First-principles data

According to DFT (r2SCAN), an O atom (bonded to 2 Ga and 1 Zn; 2.73 Å from the defect) at interstitial H (charge -1; as H on metal; nearest metals In at 1.9 Å, In at 1.9 Å, Ga at 2.8 Å, Ga at 2.8 Å and Zn at 3.2 Å) in amorphous InGaZnO4 (remark: not checked against measurements; a learned potential made the glass; usually not the lowest form at this charge; includes a lasting rearrangement of the glass; without the cell's charged background, about 0.2 eV higher per unit of positive charge; with the core hole its sign may differ) has an initial-state O 1s binding-energy shift (relative to its element's mean in the defect-free film) of 0.06 eV and an initial-state O 1s binding-energy shift (relative to the same atom without the defect) of -0.05 eV.